Calculated properties

Formula & Symmetry & Case & Method & Total spin moment per cell [Bohr magnetons] & Maximum local spin moment [Bohr magnetons] \\
\hline
Li$_3$SbS$_3$ & R$\bar{3}$ & Mg$_{\mathrm{Sb}}$, 1 out of 4 & r2SCAN meta-GGA & 1.002 & 0.154 \\